{"compound": "tetragonal ReNb₂B₂", "space_group": "P4/mbm", "system": "(201) surface", "method": "RPBE", "adsorption energy of O by RPBE [eV]": -1.69}
{"compound": "Nb", "system": "(321) surface, slab: large", "method": "RPBE", "adsorption energy of O by RPBE [eV]": -2.056}
{"compound": "inverse perovskite Ba3PbO", "space_group": "Pm-3m", "system": "(110) surface", "method": "RPBE", "adsorption energy of O by RPBE [eV]": -0.91, "adsorption energy of C by RPBE [eV]": 3.83, "adsorption energy of C less that of O by RPBE [eV]": 4.74}
{"compound": "tetragonal W₄Ta₃", "space_group": "I4/mmm", "system": "slab: large", "method": "RPBE", "adsorption energy of O by RPBE [eV]": -1.95}
{"compound": "orthorhombic Pd₅BaAs₃", "space_group": "Cmcm", "system": "(001) surface, slab: large", "method": "RPBE", "adsorption energy of O by RPBE [eV]": 0.12}
{"compound": "wurtzite-stannite MnCu₂GeSe₄", "system": "(010) surface, slab: large", "method": "RPBE", "adsorption energy of O by RPBE [eV]": 1.909, "adsorption energy of OOH by RPBE [eV]": 4.13, "adsorption energy of O less that of OOH by RPBE [eV]": -2.22}
{"compound": "tetragonal Ga₂Ti", "space_group": "I4₁/amd", "system": "(116) surface", "method": "RPBE", "adsorption energy of O by RPBE [eV]": -1.43, "adsorption energy of CO by RPBE [eV]": -1.38, "adsorption energy of O less that of CO by RPBE [eV]": -0.05}
{"compound": "BaPtSn3", "space_group": "I4mm", "method": "RPBE", "remark": "−0.24 eV on another face", "adsorption energy of O by RPBE [eV]": 0.17}
{"compound": "rhombohedral AlLi₆", "space_group": "R3̄m", "system": "(0001) surface", "method": "RPBE", "adsorption energy of O by RPBE [eV]": -2.13, "adsorption energy of CO by RPBE [eV]": -0.85, "adsorption energy of O less that of CO by RPBE [eV]": -1.28}
{"compound": "D019 Mn3Ga", "space_group": "P63/mmc", "system": "(10-10) surface", "method": "RPBE", "adsorption energy of O by RPBE [eV]": -0.92, "adsorption energy of N by RPBE [eV]": -1.22, "adsorption energy of N less that of O by RPBE [eV]": -0.304}
{"compound": "monoclinic AuGeSiP₃", "space_group": "Cm", "system": "(001) surface", "method": "RPBE", "adsorption energy of O by RPBE [eV]": -0.28, "adsorption energy of CO by RPBE [eV]": -0.15, "adsorption energy of O less that of CO by RPBE [eV]": -0.13}
{"compound": "CaCu5-type Fe₅Th", "system": "(0001) surface, slab: large", "method": "RPBE", "adsorption energy of O by RPBE [eV]": -1.362}